Q: What does r2SCAN give for Sn2GeSi9 in P3m1 (+2.4% uniaxial strain along [0001], other dimensions held)?
A: The calculated band gap is 0.0 eV.